Simulation summary

When a free-standing (110) film of 10 cation layers cut from monoclinic (P21/c) HfO2 (bare) is calculated with r2SCAN+rVV10 (remark: not checked against measurements), the average metal–oxygen bond distance for surface O bonded to 2 cations is 1.98 Å, the ⟨q$_{Bader}$⟩ of surface O_2c is -1.25 e, the average metal–oxygen bond distance for surface O bonded to 3 cations is 2.10 Å and the ⟨q$_{Bader}$⟩ of surface O_3c is -1.31 e. We ran r2SCAN+rVV10 on a self-standing TiO$_2$(001) film of 4 cationic layers derived from the bulk brookite structure (bare slab, Miller indices for a 9.2 × 5.4 × 5.1 Å cell) (remark: not checked against measurements) and found that its average metal–oxygen bond distance for surface O bonded to 2 cations is 1.85 Å, its ⟨q$_{Bader}$⟩ of surface O_2c is -1.11 e, its average metal–oxygen bond distance for surface O bonded to 3 cations is 1.96 Å and its ⟨q$_{Bader}$⟩ of surface O_3c is -1.20 e. We ran r2SCAN+rVV10 on a free-standing (001) slab of polar orthorhombic (Pca21) ZrO$_2$ with 4 cation layers (uncapped film with its in-plane lattice relaxed, polar direction c, areas of the unrelaxed cut, sides named by that cut's polarization) (remark: not checked against measurements; the film left that phase as it relaxed, and what it became depends on the search) and found that its mean bond distance from O to its 2 nearest-neighbor cations at the surface the polarization points away from is 1.98 Å, its mean net atomic charge from Bader analysis for oxygen bonded to 2 cations on the face at the negative end of the polarisation is -1.24 e, its mean bond distance from O to its 4 nearest-neighbor cations at the surface the polarization points away from is 2.23 Å and its mean net atomic charge from Bader analysis for oxygen bonded to 4 cations on the face at the negative end of the polarisation is -1.38 e. We ran r2SCAN+rVV10 on an m-Hf$_{0.5}$Zr$_{0.5}$O$_2$ (110) slab in vacuum (P21/c, 8 cation layers) (clean (2×1) slab, Hf planes alternating with Zr planes) (remark: not checked against measurements) and found that its ⟨M–O⟩ bond length of 2-coordinated O at the higher-vacuum-level termination is 1.98 Å, its average Bader charge of O bonded to 2 cations at the surface with the higher vacuum level is -1.25 e, its ⟨M–O⟩ bond length of 3-coordinated O at the higher-vacuum-level termination is 2.11 Å and its average Bader charge of O bonded to 3 cations at the surface with the higher vacuum level is -1.31 e. We ran r2SCAN+rVV10 on a free-standing (101) film of 7 cation layers cut from rutile (P42/mnm) GeO2 (bare) (remark: not checked against measurements) and found that its average metal–oxygen bond distance for surface O bonded to 2 cations is 1.83 Å and its ⟨q$_{Bader}$⟩ of surface O_2c is -1.22 e.